When a suspended (001)-oriented film, 1.07 nm in thickness, of orthorhombic TiSi2 (titanium disilicide) in No. 70 (thickness of 5 atomic layers, top surface covered by an ordered layer of adsorbed fluorine at 5.1 atoms nm⁻², lattice parameters ordered a < b < c) is calculated with DFT (r2SCAN), the N(E_F) per atom of the conductor is 0.294 states/(eV atom).
We ran PBEsol on rescaled r2SCAN geometries on a free-standing 0.49 nm diameter [110] nanowire of RuAl in Pm-3m (6 atoms per repeat, as Al3Ru3) (remark: partly reconstructed from the ideal cut; functionals differ widely on its moments; its moments gain little, and may vanish with more k-points) and found that its electronic density of states at the Fermi energy, N(E_F) is 1.14 states/(eV atom).
When a free-standing 2.41 nm thick (0001) film of WC in P-6m2 (17 atomic layers, both faces W-terminated) is calculated with PBEsol + non-self-consistent spin-orbit coupling on rescaled r2SCAN geometries, the electronic density of states at the Fermi energy, N(E_F) is 0.176 states/(eV atom).
When a free-standing 1.18 nm thick (100) film of Pt in Fm-3m (6 atomic layers) is calculated with DFT-PBEsol, the electronic density of states at the Fermi energy, N(E_F) is 2.00 states/(eV atom).